{"compound": "pair of bare Pt(111) and, as its reference, amorphous SiO₂ with 4.1 OH/nm²", "system": "initial uptake of HfI4 with no inhibitor, p_precursor = 10 Pa", "method": "transition-state theory on r²SCAN+rVV10 (no better than guessing on published processes)", "remark": "this method missed its lab check on sticking probabilities; first steps on ideal surfaces, not a film's selectivity; one patch of a glass that a learned potential made; the reference surface relaxed to a lower form; the slab has a lower form; this approach missed its lab check on selectivity; uptake on Pt(111) may be too high", "log10 of the uptake rate on Pt(111) over that on SiO2 (150 °C)": 0.0, "log10 of the uptake rate on Pt(111) over that on SiO2 (250 °C)": 0.0, "log10 of the uptake rate on Pt(111) over that on SiO2 (350 °C)": 0.0}